Calculated properties

Mg4SnSiO8 [F-43m] was studied in PBE0@PBE, where its calculated widest gap near the Fermi level equals 5.769 eV and its calculated gap between filled and empty levels equals 5.769 eV. Within r²SCAN, Ga3P2As [P1] is found to have a calculated widest gap near the Fermi level of 1.460 eV and a calculated gap between filled and empty levels of 1.460 eV.